Computed values

| Formula | Space group | Case | Method | Result |
|---|---|---|---|---|
| hexagonal GdRb2F6 | #189 | - | r2SCAN | nearest-neighbour Gd–F distance 2.30 Å; nearest-neighbour Rb–F distance 2.77 Å |
| monoclinic Sn4SbTe2S | #10 | - | r2SCAN+rVV10 | unscreened Drude plasma frequency ħω_p 4.50 eV; lowest principal unscreened plasma frequency 4.32 eV; lowest plasmon energy 15.15 eV; localized surface plasmon resonance quality factor −ε1/ε2 at 633 nm 0.28; percentage of solar radiation absorbed by an opaque slab 33 %; visible light transmittance of a 10 nm film 11 % |
| orthorhombic PtIr5W2 | #38 | 193Ir Mössbauer parameters | r2SCAN | average Mössbauer isomer shift (IS) referenced to iridium metal 0.30 mm/s |
| triclinic C28H30N4O14S2 | #2 | - | r2SCAN+rVV10 shifted to the HSE06 gap | 589 nm refractive index along an indicatrix axis inclined at 46° to a 1.61; principal refractive index at 589 nm (34° from b) 1.78; RI at 589 nm (25° from the c axis) 1.92 |
| monoclinic Tm2PrK3Se6 | #12 | - | r2SCAN+rVV10 | nearest-neighbour Tm–Se distance 2.85 Å; nearest-neighbour Pr–Se distance 2.97 Å; nearest-neighbour K–Se distance 3.21 Å |
| CaMo13P9 | P-6m2 | - | r2SCAN | ε2 at 3 eV excluding the intraband (Drude) term 17; ε2 at 5 eV excluding the intraband (Drude) term 12 |
| orthorhombic CuIrZr | #63 | - | r2SCAN | ε2 at 3 eV excluding the intraband (Drude) term 16; ε2 at 5 eV excluding the intraband (Drude) term 10 |
| orthorhombic Ir5Ta3 | #65 | - | r2SCAN | number of 5d electrons per tantalum atom in filled states 3.9; occupied Ta 5d band center relative to the Fermi level -3.50 eV; number of 5d electrons per iridium atom in filled states 7.9; occupied Ir 5d band center relative to the Fermi level -3.68 eV |